SrTiO₃ (perovskite, 4 f.u.) with 1 Al-for-Ti and 1 Nb-for-Ti substitutions, lowest arrangement found, stress-free, space group P4/m, pseudocubic axes a ≤ b ≤ c, single domain at 0 K and fixed strain
functional: DFT (PBEsol)
remark: the same calculation in r2SCAN+rVV10 missed its lab check; functionals disagree over twofold along one direction; omits the quantum motion that keeps real SrTiO3 non-polar
mean static permittivity: 168
static permittivity along a: 146
static permittivity along b: 146
static permittivity along c: 212

amorphous In-Ga-Zn oxide (In:Ga:Zn = 5:1:6), Zn atom (bonded to 4 O; 3.70 Å from the defect) at an O vacancy holding one H (charge +1; as H on metal; the missing O was bonded to 4 In; nearest metals In at 1.9 Å, In at 2.3 Å, In at 2.3 Å, In at 2.4 Å and In at 3.8 Å)
functional: LAK on r2SCAN geometries
remark: such values missed their lab check; a learned potential made the glass
quadrupole coupling C_Q of ⁶⁷Zn: 17.0 MHz

disilicon dinitride oxide [Cmc2₁], Zn-on-Si substitution (Zn(Si)), using elemental reference phases for the atomic chemical potentials
functional: rev-vdW-DF2 with HSE06 band edges
remark: an unsure finite-size correction; not checked against measurements
formation energy with Fermi level in mid gap: 4.13 eV
most stable charge with Fermi level in mid gap: -2 e

a regular Si-O bond near the interface of HfO2/SiO2 on Si0.75Ge0.25(001) strained to Si, 0.5 Å into the amorphous SiO2 from interface 1, the upper (001) face of Si0.75Ge0.25 against SiO2, total charge 0, reaction: Si-O + HF → Si-F + H-O
functional: r2SCAN meta-GGA
remark: one path at one site in one model; only H's modes are counted, with one too many at the saddle; not checked against measurements
zero-point correction to the forward barrier (with hydrogen): -0.075 eV
zero-point correction to the forward barrier (with deuterium): -0.053 eV
zero-point correction to the reverse barrier (with hydrogen): -0.086 eV
zero-point correction to the reverse barrier (with deuterium): -0.061 eV
zero-point correction to the reaction energy (with hydrogen): 0.011 eV
zero-point correction to the reaction energy (with deuterium): 0.008 eV

alpha-quartz silica, Cu-B pair (Cuᵢ–B(Si)), charge -1, spin 1/2, about C2 symmetry, nucleus: B with 4 O at 1.43 to 1.51 Å, part of the defect, 2.65 Å from the atom with the most spin
functional: r2SCAN on HSE06 geometries
remark: this charge is never the stable one
quadrupole coupling eQVzz/h of ¹¹B: -0.91 MHz
net spin on the atom (in its Voronoi cell): 0.000 electrons

an isolated pair of neutral Cr and Fe atoms, lowest electronic state found, head-on collision, by centre-of-mass energy
functional: scalar-relativistic ωB97M-V
remark: not checked against measurements
distance of closest approach (at 1 eV): 1.812 Å
distance of closest approach (at 3 eV): 1.569 Å
distance of closest approach (at 10 eV): 1.281 Å
distance of closest approach (at 30 eV): 1.100 Å
distance of closest approach (at 100 eV): 0.887 Å
distance of closest approach (at 300 eV): 0.692 Å

the gas-phase ligand exchange Ir(CH2CHCH2)(CO)3 + Si2H6 → IrH(CO)3 + CH2CHCH2SiH2SiH3
functional: PW6B95-D3(BJ) on a saddle from the learned potential OrbMol-v2
remark: not checked against measurements; DFT didn't confirm this saddle
transition-state electronic energy relative to the separated reactants (singlet path, step 1 of 2): 20.9 kJ/mol

gaseous BCl3(OH2), name: aquatrichloroboron
functional: ωB97X-D3(BJ)
zero-point energy: 0.924 eV
lowest harmonic wavenumber: 71 cm-1
highest harmonic wavenumber: 3832 cm-1

bare W(110) surface, tetrakis(dimethylamido)hafnium adsorbed on a full inhibitor layer of 1-hexyne (bound by BuCCH → C6H9* + ½ H2; 5.4 per nm²), simulation cell cross-section 1.48 nm²
functional: r2SCAN+rVV10
remark: not checked against measurements
molecular adsorption energy (negative if bound): -0.66 eV

BHF₂(ads) → BF₂(ads) + H(ads) on the Mo(321) surface
functional: RPBE//rev-vdW-DF2
remark: not checked against measurements
reaction energy (each species adsorbed separately): -0.21 eV

wurtzite ZnO [P63mc], N on O's site, charge 0, spin 1/2, about Cs symmetry, nucleus: Zn with 3 O at 1.96 to 1.98 Å and 1 N at 2.01 Å, 2.01 Å from the atom with the most spin
functional: DD-PBE0 on HSE06 geometries
remark: its structure isn't quite that of the measured centre; the isotropic part lacks core polarization
isotropic ⁶⁷Zn hyperfine coupling a: -0.77 MHz
axial ⁶⁷Zn hyperfine coupling b (A∥ = a + 2b): 7.04 MHz

O vacancy near the interface between monoclinic HfO₂(001) and amorphous SiO₂, HfO₂ on top, 0.5 Å into the monoclinic HfO2 from interface 2, at a site bonded to 2 Hf + 1 Si
functional: HSE06 hybrid DFT
remark: one site in one model; includes a wider rearrangement of the stack; this method missed its lab check
effective correlation energy U (charge +1): 0.14 eV
effective correlation energy U (charge 0): 1.85 eV

3.12 cat.% Al + 3.12 cat.% Y co-doped tetragonal Hf₀.₅Zr₀.₅O₂ (P42/nmc) with compensating O vacancies on 1.56% of O sites, unstressed, disorder represented by a single Hf₁₅Zr₁₅AlYO₆₃ quasirandom cell
functional: r2SCAN+rVV10
remark: this method missed its lab check; the tetragonal cell is distorted, and is tetragonal only on average
mean static permittivity (at fixed strain): 42.7
lowest principal static permittivity (at fixed strain): 19.2
middle principal static permittivity (at fixed strain): 40.4
highest principal static permittivity (at fixed strain): 68.4

gaseous SiI2, name: diiodosilylene
functional: ωB97X-D3(BJ)
zero-point energy: 0.052 eV

V_O + N near the interface of a-Al₂O₃ on a-In₃GaZn₂O₈, 0.6 Å into the a-In₃GaZn₂O₈ from interface 2
functional: TASK
remark: one site in one model; a metastable level in HSE06; includes a wider rearrangement of the stack; the same calculation in HSE06 missed its lab check
transition level above valence band of amorphous In3GaZn2O8 (+3/+2): 1.05 eV

w-GaN with 18.8% Si and 6.25% compensating vacancies on the cation sublattice, σ = 0, monodomain, single SQS configuration, Ga₃₆Si₉N₄₈
functional: DFT-LDA
remark: the same calculation in r2SCAN+rVV10 missed its lab check
piezoelectric constant d33: 3.1 pm/V
piezoelectric constant d31: -1.6 pm/V
piezoelectric constant d15: -3.4 pm/V
piezoelectric constant d33,f of a clamped film (along c): 2.30 pm/V

wurtzite GaN with Li on 4.17% of the cation sites and Nb on 4.17% of the cation sites, stress-free, one quasi-random Ga44Li2Nb2N48 cell, single domain
functional: HSE06 hybrid DFT
remark: not checked against measurements
piezoelectric constant e33: 0.84 C/m²
piezoelectric constant e31: -0.38 C/m²
piezoelectric constant e15: -0.26 C/m²
piezoelectric constant e31,f of a clamped film: -0.60 C/m²

amorphous InGaZnO₄ (a-InGaZnO₄), O atom (neighbours Ga at 1.93 Å (which has 4 O), In at 2.16 Å (5 O), In at 2.17 Å (6 O), In at 2.34 Å (6 O); 2.5 Å from the defect) at an O vacancy (charge 0; the missing O was bonded to 3 In and 1 Ga; nearest metals In at 1.8 Å, In at 2.0 Å, In at 2.2 Å, Ga at 2.4 Å and Ga at 3.3 Å), spectral broadening 1 eV, measured ZnO peak used as the energy calibration standard
functional: r2SCAN with half a core hole
remark: not checked against measurements; a learned potential made the glass
peak cross-section of the O K-edge absorption (1st of 3 peaks): 1.14 Mb
peak cross-section of the O K-edge absorption (2nd of 3 peaks): 0.91 Mb
peak cross-section of the O K-edge absorption (3rd of 3 peaks): 0.89 Mb

reaction SiC* → C* + Si* on Al-terminated θ-CuAl2(001)
functional: rev-vdW-DF2
remark: the saddle has no imaginary mode on a rigid slab
C-Si distance in the transition state (breaking bond): 2.55 Å
net Bader charge on the adsorbate in the transition state: -3.40 e
zero-point correction to the forward barrier: -0.03 eV

AlN(101̄0) with all outermost Al and N atoms singly capped by F and H respectively, etch step *AlF + *NH + HF(g) → *AlF-F + *NH-H (HF splitting its H-F bond over AlF and NH), supercell cross-section 0.93 nm²
functional: transition-state theory on HSE06-D3(BJ)//r2SCAN+rVV10
remark: not checked against measurements
log10 of the rate of crossing the barrier in s⁻¹ (from the gas at 1 Torr, per free site, 25 °C): -20.1
log10 of the rate of crossing the barrier in s⁻¹ (from the gas at 1 Torr, per free site, 250 °C): -10.5
log10 of the rate of crossing the barrier in s⁻¹ (from the gas at 1 Torr, per free site, 600 °C): -5.4
log10 of the rate constant of crossing the barrier in s⁻¹ (from the adsorbed state, 25 °C): -17.7
log10 of the rate constant of crossing the barrier in s⁻¹ (from the adsorbed state, 250 °C): -5.1
log10 of the rate constant of crossing the barrier in s⁻¹ (from the adsorbed state, 600 °C): 1.5

alpha-AlF3 [R-3c], Ta on Al's site
functional: r2SCAN with HSE06 band edges
remark: an unsure finite-size correction; such peaks were too low in GaN
emission peak if radiative (electron capture at charge +2): 4.20 eV

amorphous In-Ga-Zn oxide (In:Ga:Zn = 3:1:1), O atom (bonded to 3 In and 1 Zn; 2.77 Å from the defect) at an O vacancy holding one H (charge -1; as H on metal; the missing O was bonded to 3 In; nearest metals In at 1.8 Å, In at 2.0 Å, In at 2.5 Å, Zn at 2.6 Å and In at 3.6 Å)
functional: r2SCAN meta-GGA
remark: such values missed their lab check; a learned potential made the glass; metals trap two of the electrons, and in HSE06 such forms are almost never as stable as charge +1
quadrupole coupling C_Q of ¹⁷O: 2.40 MHz
field-gradient asymmetry η: 0.32

C in place of one Si atom 5.4 Å below the Si-terminated C49-TiSi2(021) surface, axes a < c < b
functional: RPBE on rescaled rev-vdW-DF2 geometries
remark: the same calculation in rev-vdW-DF2 missed its lab check on pure metals; the real surface would probably be partly covered by its own adatoms
substitution energy (C taken from gaseous CH4 minus 2 H2, Si returned to solid Si): 3.28 eV

clean TiN(100), surface Ti atom (bonded to 5 N, and to 2 C of the adsorbate; 0.1 Å below the adsorbate-free surface's top heavy atom) beside intact adsorbed benzaldehyde, adsorbed at an areal density of 0.86/nm²
functional: RPBE ΔSCF on r2SCAN+rVV10 geometries
remark: its lab check passed, but had no case like this; its calibration, in a metal, may not carry over
core-level Ti 2p3/2 binding energy (from the Fermi level, calibrated to one measured line): 454.90 eV

amorphous indium-gallium oxide (1:2 In:Ga), H atom (neighbours Ga at 1.55 Å (which has 3 O); nearest O at 2.81 and 2.82 Å) at an O vacancy holding two H (charge +1; as two H on metals; the missing O was bonded to 1 In and 2 Ga; nearest metals Ga at 1.8 Å, In at 2.4 Å, In at 3.1 Å, Ga at 3.3 Å and Ga at 3.4 Å)
functional: LAK on r2SCAN geometries
remark: a learned potential made the glass; this form is never the stable one in HSE06
isotropic ¹H hyperfine coupling: 21.9 MHz
principal ¹H hyperfine value (smallest in size): 19.7 MHz
principal ¹H hyperfine value (middle in size): 20.2 MHz
principal ¹H hyperfine value (largest in size): 25.7 MHz

gaseous GeH3Et⁺, doublet, cation of: ethylgermane
functional: ωB97X-D3(BJ)
Ge-H distance (center to ligand): 1.519 Å
Ge-C distance (center to ligand): 2.278 Å
smallest C-Ge-H angle: 98 degrees
largest C-Ge-H angle: 99 degrees
H-Ge-H angle: 118 degrees

gas-phase reaction Ba(triaz)2 → Ba(triaz) + triaz, triaz: 1,3-diisopropyltriazenido
functional: a collision-limit estimate on ωB97M(2)//PBE0-D3(BJ)
remark: not checked against measurements
log10 of an upper bound on the high-pressure rate constant in s⁻¹ (200 °C): -21.3
log10 of an upper bound on the high-pressure rate constant in s⁻¹ (300 °C): -13.7
log10 of an upper bound on the high-pressure rate constant in s⁻¹ (400 °C): -8.4

hydroxylated m-HfO₂(1̄11) with terminal and bridging OH coverages of 2.3 and 2.3 nm⁻², surface O atom (bonded to 3 Hf; 1.3 Å below the surface's top heavy atom; one of 3 alike)
functional: r2SCAN ΔSCF on r2SCAN+rVV10 geometries
remark: its lab check passed, but had no case like this
core-level O 1s binding energy (from the vacuum level, calibrated to one measured line): 534.75 eV
core-level O 1s binding-energy shift (relative to the substrate's own line): -0.46 eV
initial-state part of the O 1s shift (relative to the substrate's own line): -0.49 eV
final-state (screening) part of the O 1s shift (relative to the substrate's own line): 0.03 eV

freestanding (001)-oriented rutile TiO₂ (P42/mnm) film 10 cation layers thick, 2×2 supercell, 2 H₂O adsorbed on each surface per 84 Å² cell
functional: r2SCAN on r2SCAN+rVV10 geometries
remark: not checked against measurements; sensitive to the arrangement of H
magnitude of the difference between its faces' vacuum levels: 0.00 eV

gas-phase ion-pair formation e⁻ + SiEtCl → SiEt⁺ + Cl⁻ + e⁻
functional: r2SCAN-D4//ωB97X-D3(BJ)
remark: not checked against measurements
thermochemical threshold energy at 0 K: 7.80 eV

amorphous In-Ga-Zn oxide (In:Ga:Zn = 3:1:2), O atom (bonded to 2 In and 2 Zn; 3.98 Å from the defect) at interstitial H (charge -1; as H on metal; nearest metals Zn at 1.7 Å, In at 2.0 Å, Ga at 2.9 Å, Zn at 2.9 Å and Zn at 3.2 Å)
functional: r2SCAN meta-GGA
remark: such values missed their lab check; a learned potential made the glass; usually not the lowest form at this charge
quadrupole coupling C_Q of ¹⁷O: 1.91 MHz
field-gradient asymmetry η: 0.22

BCl3 adsorbed on bare rutile SnO2(110), coverage 0.78 per nm², reacted: split into BCl2 (on O and Sn) and Cl (on Sn), 1 B-Cl bond opened
functional: ωB97M-V//r2SCAN+rVV10
remark: not checked against measurements; depends on the slab's thickness; other products may be lower
reactive adsorption energy from the gas (negative if exothermic): -3.35 eV